Calculated properties

formula  space group  functional  result
rhombohedral InAl(BO3)2  R-3  harmonic phonons in HSE06 (as a correction to r2SCAN's)  mean phonon frequency by HSE06 574 cm⁻¹; zero-point energy by HSE06 106.8 meV per atom; lowest phonon among the waves that double the cell (negative if imaginary) by HSE06 123 cm⁻¹; highest phonon by HSE06 1439 cm⁻¹
orthorhombic BaGa2B2O7  Cmcm  harmonic phonons in HSE06 (as a correction to r2SCAN's)  mean phonon frequency by HSE06 496 cm⁻¹; zero-point energy by HSE06 92.3 meV per atom; lowest phonon among the waves that double the cell (negative if imaginary) by HSE06 39 cm⁻¹; top of the phonon spectrum by HSE06 1460 cm⁻¹; root-mean-square displacement of O along one axis at 0 K by HSE06 0.0595 Å; mean force constant of O by HSE06 342 N/m
orthorhombic LaInO3  Pnma  harmonic phonons in HSE06 (as a correction to r2SCAN's)  mean phonon frequency by HSE06 286 cm⁻¹; zero-point energy by HSE06 53.1 meV per atom; lowest phonon among the waves that double the cell (negative if imaginary) by HSE06 57 cm⁻¹; top of the phonon spectrum by HSE06 618 cm⁻¹; root-mean-square displacement of O along one axis at 0 K by HSE06 0.0594 Å; mean force constant of O by HSE06 149 N/m
cubic Ca6PbO8  Fm-3m  harmonic phonons in HSE06 (as a correction to r2SCAN's)  mean phonon frequency by HSE06 294 cm⁻¹; zero-point energy by HSE06 54.6 meV per atom; lowest frequency by HSE06 among the waves that double the primitive cell (negative if imaginary) 80.1 cm⁻¹; top of the phonon spectrum by HSE06 553 cm⁻¹
wurtzite ZnO  -  harmonic phonons in HSE06 (as a correction to r2SCAN's)  mean phonon frequency by HSE06 321 cm⁻¹; zero-point energy by HSE06 59.6 meV per atom; lowest phonon among the waves that double the cell (negative if imaginary) by HSE06 74 cm⁻¹; top of the phonon spectrum by HSE06 565 cm⁻¹; root-mean-square displacement of O along one axis at 0 K by HSE06 0.0531 Å; mean force constant of O by HSE06 205 N/m
delafossite CuGaO2  -  harmonic phonons in HSE06 (as a correction to r2SCAN's)  mean phonon frequency by HSE06 349.4 cm⁻¹; zero-point energy by HSE06 65.0 meV per atom; lowest phonon among the waves that double the cell (negative if imaginary) by HSE06 51 cm⁻¹; highest phonon by HSE06 771 cm⁻¹
X2-Sc2SiO5  C2/c  harmonic phonons in HSE06 (as a correction to r2SCAN's)  mean phonon frequency by HSE06 445 cm⁻¹; zero-point energy by HSE06 82.7 meV per atom; lowest phonon among the waves that double the cell (negative if imaginary) by HSE06 79 cm⁻¹; top of the phonon spectrum by HSE06 1054 cm⁻¹; root-mean-square displacement of O along one axis at 0 K by HSE06 0.0561 Å; mean force constant of O by HSE06 285 N/m
orthorhombic GaVO4  Cmcm  harmonic phonons in HSE06 (as a correction to r2SCAN's)  mean phonon frequency by HSE06 422 cm⁻¹; zero-point energy by HSE06 78.5 meV per atom; lowest phonon among the waves that double the cell (negative if imaginary) by HSE06 91 cm⁻¹; top of the phonon spectrum by HSE06 1064 cm⁻¹; root-mean-square displacement of O along one axis at 0 K by HSE06 0.0554 Å; mean force constant of O by HSE06 272 N/m